First-principles data

r²SCAN predicts that the point defect Pd_C in 4H-SiC (4H phase, neutral defect on the C h site) has a displacement of Pd from the lattice site of 0.48 Å.